DFT results

Crystal, Space group, Case, Method, Remark, Result
tetragonal ThPaN₂(210) surface, P4/mmm, -, r2SCAN, -, WF 2.5 eV
NbMo2Te5I, Pmmn, -, r2SCAN, -, calculated density 6.98 g/cm³; energy above the convex hull of competing phases 31 meV/atom; crystal binding energy relative to isolated atoms 3.75 eV per atom
Si3C, I-42d, -, HSE06+D3, -, formation energy from the elements 0.1 eV per atom
LiMg2Al9Sb8Te4, I222, (110) surface, r2SCAN+rVV10, -, γ_surf 0.7 J/m²
monoclinic BaLaMgSbO₆, Pc, -, "G0W0 from r2SCAN, before the exciton", -, calculated fundamental gap from G0W0 without electron–hole interaction 5.94 eV
W3Ir3C2, P-6m2, -, r2SCAN, -, formation energy from the elements -0.1 eV per atom
trigonal CaCrTeO₆, P-31c, -, r2SCAN, -, net spin moment 0.0 μ_B/atom
orthorhombic SrPtO₃, Pnma, -, r2SCAN, -, shear modulus of elasticity 63 GPa; Young modulus 162 GPa
trigonal GeSi₄H₂, P3m1, -, HSE06, -, calculated band gap 1.0 eV
monoclinic Bi₈Ga₁₄TiRuO₃₆, P2, -, r2SCANh, -, calculated band gap 1.3 eV
rhombohedral ScAlO₃, R-3, -, r2SCAN, -, formation energy from the elements -3.5 eV per atom
monoclinic ZnTiN₂(110) surface, Cc, -, r2SCAN+rVV10, may be polar, γ_surf 1.9 J/m²
monoclinic Sc₃Zr₄N₈, C2/m, -, r2SCAN, -, formation energy from the elements -1.9 eV per atom
triclinic LiSi₆N₄, P1, -, HSE06, -, calculated minimum direct band gap 1.84 eV
Ca8Pt, Fm-3m, element: Pt, r2SCAN, -, surface energy of the most stable facet and termination 0.45 J/m²; work function Φ for the most stable facet and termination 2.96 eV; proportion of platinum on the lowest-energy crystal face as viewed from above 7 %
tetragonal PtGe₂O₆, P4₂/mnm, -, HSE06, -, calculated minimum direct band gap 3.40 eV; bandgap calculated with spin–orbit coupling (SOC) 3.45 eV
rhombohedral Mg₅TeSe₃S, R3m, -, r2SCAN+rVV10, -, calculated density 4.13 g/cm³; energy above the convex hull of competing phases 43 meV/atom; crystal binding energy relative to isolated atoms 3.66 eV per atom
rhombohedral Mg₂CdN₂, R-3m, -, r2SCAN+rVV10, -, calculated density 4.30 g/cm³; crystal binding energy relative to isolated atoms 3.42 eV per atom
tetragonal Ru₃O₃F₈, P4/mcc, -, r2SCAN, -, mean atomic volume 15 Å3/atom
orthorhombic CoGeTeO₆, Cmm2, -, r2SCAN+U, -, calculated band gap 0.7 eV
triclinic Mg₈MoSn₇Sb₁₅I, P1, -, r2SCAN+rVV10, -, calculated density 4.64 g/cm³; energy above the convex hull of competing phases 147 meV/atom; crystal binding energy relative to isolated atoms 2.87 eV per atom
tetragonal TiTa₂Au, P4/nmm, -, r2SCAN, -, calculated density 14.45 g/cm³; energy above the convex hull of competing phases 27 meV/atom; crystal binding energy relative to isolated atoms 6.22 eV per atom; DOS(EF) 1.05 per eV per atom
C15 ZrZn₂(111) surface, Fd-3m, -, r2SCAN, -, γ_surf 1.7 J/m²
tetragonal FeIr₄, I4/m, -, r2SCAN, -, largest local moment 3.19 Bohr magnetons; magnetic polarization J 0.00 T; absolute value of the spin polarization at EF 0.00 %; magnetic energy difference ΔE = E_other − EFM (lowest-energy other order) -24 meV per magnetic atom